| formula | space group | system | method | result |
|---|---|---|---|---|
| Cd2 Hg1 Mg1 S4 | I4̄2m | - | vdW-DF3-opt2 | effective mass of electrons 0.13 m_e |
| Cu2 Rb2 S4 Ti1 | P4₂/mcm | biaxially strained by +1% in the (001) plane | DFT (r2SCAN) | hole eff. mass (directional harmonic avg.) 1.969 m_e; strain-induced change in total energy 1.038 meV/atom; average in-plane stress (tensile positive) 0.810 GPa |
| Au5 P1 Zn1 | P4/mmm | - | PET-OMat-S (machine-learned potential) | bulk modulus 110 GPa |
| Ge1 Ir2 Ti1 | Fm3̄m | cell parameters taken from FeIr₂Ge | LDA (VWN) | calculated band gap Eg 0.00 eV |